bare Ir(111) surface, ordered monolayer of the phosphonic acid C12H27O3P (R-PO(OH)2 → RPO3H* + ½ H2, R = dodecyl) by BEEF-vdW on rev-vdW-DF2 geometries (remark: not checked against measurements; a thicker slab probably binds a little more strongly; a small difference, which magnifies errors) → reaction energy per additional molecule as coverage goes from 3.93 to 4.49 nm⁻² (negative if favourable) -0.1 eV, reaction energy per additional molecule as coverage goes from 4.49 to 5.24 nm⁻² (negative if favourable) -2.4 eV
amorphous InGaZnO4 with 6.9 OH per nm², Zr atom (bonded to 3 N and 5 C, and to O of the surface) of intact adsorbed ZrCp(NMe2)3, coverage 0.86 per nm² by PBEsol ΔSCF on r²SCAN+rVV10 geometries (remark: not checked against measurements; one small patch, and a learned potential made the glass; the surface is metastable, as it has a lower form; at best metastable, as a reacted form is lower; less sure for a transition metal in a compound) → core-level Zr 3d5/2 binding-energy shift (relative to Zr bonded to 3 N and 5 C in gaseous ZrCp(NMe2)3) 0.97 eV
wurtzite zinc(II) oxide (P63mc, no. 186), pair made of a Mg-on-Zn substitution and a vacancy on the Zn sublattice (Mg_Zn–V_Zn), charge -1, spin 1/2, about Cs symmetry, nucleus: Zn with 4 O at 1.92 to 2.01 Å, 2.01 Å from the atom with the most spin by HSE (remark: the isotropic part lacks core polarization) → principal component of A(⁶⁷Zn) with the smallest absolute value -13.1 MHz, ⁶⁷Zn HFC tensor eigenvalue of intermediate magnitude -19.1 MHz, largest-magnitude principal value of the ⁶⁷Zn hyperfine tensor -20.2 MHz
reaction Mo(N(CH3)2)3(NH)* → Mo(N(CH3)2)3* + NH* on Mo/N-terminated β-Mo2N(001) by rev-vdW-DF2 (remark: this method puts whole depositions too far uphill) → reaction energy for separately adsorbed reactants and products -0.19 eV
ZrCu2Cd (Fm-3m), r2SCAN structure by GGA-PBEsol → ballistic conductance per unit area across the (001) plane 0.452 ×10¹⁵ S/m², ballistic conductance per unit area across the (110) plane 0.473 ×10¹⁵ S/m², ballistic conductance per unit area across the (111) plane 0.489 ×10¹⁵ S/m²
In-Ga-Zn oxide (amorphous, 4:1:1 metal atomic ratio), In atom (bonded to 5 O and 1 H; to 5 O without the defect; 2.02 Å from the defect) at interstitial H (charge -1; as H on metal; nearest metals In at 1.8 Å, In at 2.0 Å, In at 2.4 Å, In at 3.2 Å and In at 3.6 Å) by r²SCAN (remark: such values missed their lab check, which had only other elements; a learned potential made the glass; the structure isn't a minimum in HSE06; usually not the lowest form at this charge; includes a lasting rearrangement of the glass) → nuclear quadrupole interaction constant C_Q(¹¹⁵In) 283 MHz, quadrupolar asymmetry 0.40
baddeleyite (zirconium oxide), O interstitial (O_i), charge -1, spin 1/2, about C1 symmetry, nucleus: Zr with 8 O at 2.07 to 2.36 Å, 2.21 Å from the atom with the most spin by PBEsol on HSE06 geometries (remark: this charge is never the stable one) → ⁹¹Zr quadrupole coupling constant CQ 15.6 MHz, spin density integrated over the atom's Voronoi cell -0.010 electrons
(Al, F) co-doped rutile TiO2 with 2 Al replacing Ti and 2 F replacing O in 8 formula units, lowest-energy config. found, zero-stress cell, s.g. Cm, ideal-rutile axes a ≤ b, monodomain, const. strain, 0 K by DFT-LDA (remark: the same calculation in r2SCAN+rVV10 missed its lab check; undoped rutile TiO2 comes out much too soft) → minimum principal static relative permittivity 35.1, intermediate principal static dielectric constant 52.5, largest principal static dielectric constant 67.4
MoO2Cl2 adsorbed on Ru(0001), with a full layer of H in fcc hollows, coverage 0.99 per nm², intact by vdW-DF2 (remark: not checked against measurements) → adsorption energy (negative if bound) -0.39 eV
polar o-phase (Pca21) Hf0.5Zr0.5O2 (001) layer between two grounded Co-terminated CoSi2 (001) contacts, 8 cation planes thick, ordered alloy, fluorite-type CoSi2 strained to fit the film, abrupt single-domain model, polarization counted from cubic fluorite, polarized from bottom to top, with one O moved from the film's outermost layer into the electrode at the bottom interface, one per 53 Å², neutral cell, planes counted from the interface that the polarization points away from by r²SCAN+rVV10 (remark: not checked against measurements; the electrode is strained by up to 5.1%) → mean net Bader charge on the cations of cation layer 1 2.52 e, mean net Bader charge on the cations of cation layer 2 2.66 e, mean net Bader charge on the cations of cation layer 3 2.66 e, mean net Bader charge on the cations of cation layer 4 2.67 e, mean net Bader charge on the cations of cation layer 5 2.67 e, mean net Bader charge on the cations of cation layer 6 2.67 e
Ga-Zn-O in the amorphous phase (Ga:Zn at. ratio 1:2), O atom (neighbours Ga at 1.81 Å (which has 4 O), Zn at 1.91 Å (4 O), Zn at 1.93 Å (4 O); 2.6 Å from the defect) at interstitial H (charge -1; as H on metal; nearest metals Zn at 1.6 Å, Zn at 1.8 Å, Zn at 2.8 Å, Zn at 3.2 Å and Ga at 3.3 Å) by HSE06 on r²SCAN geometries (remark: such values missed their lab check; a learned potential made the glass; usually not the lowest form at this charge; includes a lasting rearrangement of the glass) → ¹⁷O quadrupole coupling constant (C_Q) 6.41 MHz, quadrupolar asymmetry 0.17
W/o-Hf0.5Zr0.5O2/W stack in short circuit ((001)-oriented Pca2_1 film, (110)-oriented metal), 8 cation planes thick, ordered alloy, bcc W strained to fit the film, abrupt single-domain model, polarization counted from cubic fluorite, with 1/2 O removed and 1/2 F added for each outermost cation at its top interface, polarized toward the top interface by TASK on r²SCAN+rVV10 geometries (remark: the same calculation in HSE06 missed its lab check) → n-type SBH (polarization away from the interface) 1.97 eV, n-type SBH (polarization into the interface) 2.13 eV, hole barrier Φh at the interface with negative bound polarization charge 3.38 eV, hole SBH at the interface on the head side of the polarization vector 3.21 eV
In-Ga-Zn oxide (amorphous, 1:3:2 metal atomic ratio), O atom (bonded to 2 Ga and 1 Zn; 2.61 Å from the defect) at an O vacancy holding two H (charge +2; as one H on metal and a hydroxyl; the missing O was bonded to 1 In, 1 Ga and 2 Zn; nearest metals Ga at 1.7 Å, Zn at 2.1 Å, Zn at 2.3 Å, In at 2.8 Å and Ga at 3.5 Å) by r²SCAN (remark: such values missed their lab check; a learned potential made the glass) → ¹⁷O quadrupole coupling constant (C_Q) 5.46 MHz, quadrupolar asymmetry 0.07
Ti5Si3 (pentatitanium trisilicide) (P63/mcm, no. 193), interstitial Cu diffusion by r²SCAN → transition-state copper magnetic moment 0.0 μB, relaxation volume ΔV_rel at the transition state 12.8 Å3, d_min(Cu-Ti) at the TS 2.22 angstrom, d_min(Cu-Si) at the TS 2.87 angstrom
isolated neutral Rb–Ir diatomic system, lowest state found, head-on (180° c.m. scattering), c.m. energies by scalar-relativistic MP2 (remark: not checked against measurements; lacks spin-orbit coupling, which matters here) → closest-approach distance at 1 eV 1.898 angstrom, closest-approach distance at 3 eV 1.794 angstrom, closest-approach distance at 10 eV 1.624 angstrom, closest-approach distance at 30 eV 1.423 angstrom, closest-approach distance at 100 eV 1.173 angstrom
fcc Cu(111) / D022 Al3Ti(112) junction, sequence from the lowest layer up, 15:3 near-coincidence of surface cells, strains within 2.2%, 11° rotation between one crystal's close-packed rows and the next's by r²SCAN (remark: this method missed its lab check; an idealized interface; it has moments that may be an artifact) → Cu/Al3Ti work of adhesion, Cu lower and Al3Ti upper 2.78 J/m^2
In-Ga-Zn oxide (amorphous, 2:1:2 metal atomic ratio), pristine by LAK on r²SCAN geometries (remark: such values missed their lab check, which had only other elements; a learned potential made the glass) → site-averaged absolute QCC (C_Q) of In-115, mean across 4 quenched structures 197 MHz, site-averaged absolute QCC (C_Q) of In-115, minimum among 4 quenched structures 189 MHz, site-averaged absolute QCC (C_Q) of In-115, maximum among 4 quenched structures 206 MHz, scatter (1σ) of the mean size of the quadrupole coupling C_Q of ¹¹⁵In (over 4 quenched samples) 8 MHz
gaseous Te(NMe2), name: (dimethylamido)tellurium by B2GP-PLYP-D3(BJ)//ωB97X-D3(BJ) (remark: not checked against measurements) → vertical IP 7.38 eV, adiabatic ionization energy (AIE) 7.41 eV, EA_vert 1.08 eV, adiabatic EA 1.54 eV, anion vertical detachment energy 1.72 eV
In-Zn-O in the amorphous phase (In:Zn at. ratio 1:3), Zn atom (bonded to 5 O; 1.84 Å from the defect) at an O vacancy (charge 0; the missing O was bonded to 1 In and 3 Zn; nearest metals In at 1.7 Å, Zn at 1.8 Å, Zn at 1.9 Å, Zn at 2.3 Å and Zn at 3.4 Å) by r²SCAN (remark: not checked against measurements; a learned potential made the glass; with the core hole its sign may differ) → initial-state chemical shift of the Zn 1s binding energy from its mean in the defect-free film 0.55 eV, Zn 1s binding energy shift in the initial-state approximation, relative to the same atom without the defect 0.54 eV
gaseous GeH2(OH2)⁻, doublet, in loosely held pieces, anion of: aquadihydridogermanium by ωB97X-D3(BJ) → shortest Ge–H interatomic distance 1.624 angstrom, Ge–O distance 3.733 angstrom
In-Ga-Zn oxide (amorphous, 3:1:2 metal atomic ratio), O atom (bonded to 1 In, 2 Ga and 1 Zn; 2.63 Å from the defect) at interstitial H (charge -1; as H on metal; nearest metals Zn at 1.7 Å, Ga at 1.8 Å, In at 2.6 Å, Ga at 3.2 Å and Zn at 3.2 Å) by r²SCAN (remark: such values missed their lab check; a learned potential made the glass; usually not the lowest form at this charge; the sign means little, as η is near 1) → ¹⁷O quadrupole coupling constant (C_Q) 3.10 MHz, quadrupolar asymmetry 0.96
AlCl adsorbed on Al-terminated RuAl(100) by detailed balance with unit sticking on rev-vdW-DF2 (remark: this method missed its lab check on binding energies) → log10 of the rate constant for desorption in s⁻¹ at 200 °C 0.9, log10 of the rate constant for desorption in s⁻¹ at 300 °C 3.4, log10 of the rate constant for desorption in s⁻¹ at 400 °C 5.2
substrate-free Hf0.5Zr0.5O2 film with a thickness of 8 cation layers, cut parallel to the (011) plane of the polar Pca21 crystal, c as the polar axis, Hf layers alternating with Zr layers, each surface carrying 2 adsorbed H2O per 37 Å² by r²SCAN+rVV10 (remark: not checked against measurements; it may have no barrier to the lower form; only metastable) → effective coordination number (ECN) in cation layer 7, counting from the positively polarised face 6.5, effective coordination number (ECN) in cation layer 8, counting from the positively polarised face 6.3
gas-phase electron-impact dissociative ionization CuCl(C2H4) + e⁻ → C2H4⁺ + CuCl + 2e⁻ by B2GP-PLYP-D3(BJ)//ωB97X-D3(BJ) (remark: not checked against measurements) → reaction threshold energy from thermochemistry at 0 K 12.04 eV
Br-loss channel forming LaBr⁻ in DEA to gaseous LaBr2 by PBE0-D3(BJ)//ωB97X-D3(BJ) (remark: not checked against measurements) → reaction threshold energy from thermochemistry at 0 K 3.60 eV
the gas-phase dissociative electron attachment e⁻ + SiOCl → SiCl + O⁻ by PBE0-D3(BJ)//ωB97X-D3(BJ) (remark: not checked against measurements) → reaction threshold energy from thermochemistry at 0 K 4.12 eV
wurtzite Al0.75Sc0.25N with Y on 8.33% of the cation sites, (0001) film at +1% biaxial strain, one quasi-random Al32Sc12Y4N48 cell by DFT-LDA (remark: not checked against measurements) → clamped static relative permittivity perpendicular to the c axis 10.20, low-frequency dielectric constant for E ∥ c, clamped cell 14.85
H_i close to the Ge(001)–GeO2 boundary, 1.7 Å from interface 1 in a-GeO2, bonded to 1 O for q = +1 and to 1 H for q = -1 by HSE (remark: one site in one model; its rebonding leaves an atom further out short of a bond; the defect moves or rebonds away from this site; its depth differs with its charge; this method missed its lab check; includes rebonding) → configuration coordinate displacement ΔQ for the +1/-1 transition 9.5 amu^½ Å
amorphous HfO2 with 6.7 OH per nm², reaction C3H9OSi* + H2O → C3H10OSi + OH* at a full inhibitor layer of chlorotrimethylsilane (bound by SiMe3Cl + H* → SiC3H9* + HCl; 2.5 per nm²), 1.19 nm² cell, gas at 10 Pa by transition-state theory on optB88-vdW//r²SCAN+rVV10 (remark: r2SCAN+rVV10 missed its lab check on layers' densities and losses; one patch of a glass that a learned potential made) → kB T² d ln k/dT for the reaction from the adsorbed state at 250 °C 0.96 eV, log10 of the first-order rate constant for reaction of the adsorbed species, in s⁻¹, at 250 °C 3.2, decadic logarithm of the reverse reaction rate constant, k in s⁻¹, at 250 °C 9.4, Ea for desorption of the gaseous product (Arrhenius, 250 °C) 0.64 eV, log10 of the first-order rate constant for desorption of the gaseous product in s⁻¹ at 250 °C 11.0, decadic logarithm of the reaction probability per incident molecule at 250 °C -5.2
one Rh atom on free-standing monolayer 1H-NbS2 with two S vacancies, one in each face and as close as they can be by r²SCAN+rVV10 on rev-vdW-DF2 geometries (remark: this method missed its lab check; noisy, as this method makes the sheet falsely magnetic) → maximum binding energy over all sites, relative to the free atom (positive = bound) 6.29 eV, transition-state energy for penetration relative to the free atom -4.60 eV, ΔE_min (ref. adatom on pristine sheet) -2.16 eV, energy difference between the penetration transition state and an adatom on the pristine sheet, positive if the transition state is higher -0.47 eV
gaseous IrF2(OH)⁺, cation of: difluoro(hydroxo)iridium by ωB97M-V//ωB97X-D3(BJ) → lowest-energy spin multiplicity 2
α-quartz SiO2(0001) surface with 9.7 F atoms/nm², etch step (*O)SiF3 + FNO(g) → *ONO + SiF4(g) (FNO breaking the last Si-O back bond; once the site has reacted with 1 HF), in-plane cell area of 1.44 nm² by transition-state theory on HSE06-D3(BJ)//r²SCAN+rVV10 (remark: r2SCAN+rVV10 missed its lab check on barriers; a lower path may exist) → log10 of the reaction rate per free site in s⁻¹ from the gas phase at 1 Torr and 25 °C -19.0, log10 of the reaction rate per free site in s⁻¹ from the gas phase at 1 Torr and 250 °C -10.9, log10 of the reaction rate per free site in s⁻¹ from the gas phase at 1 Torr and 600 °C -6.3, common logarithm of the rate coefficient in s⁻¹ for crossing the barrier from the adsorbed state at 25 °C -10.3